Calculated properties

Formula  Space group  Theory  Volume [Å³/atom]
SnSTe  I212121  PBEsol  32.5
Ti4HfC4P  I4/mmm  r2SCAN  12.0
Ba4Mg8SnBiAs6  I-42m  PBEsol  26.0
BeCaPH  P3m1  SevenNet-0 (machine-learned potential)  13.8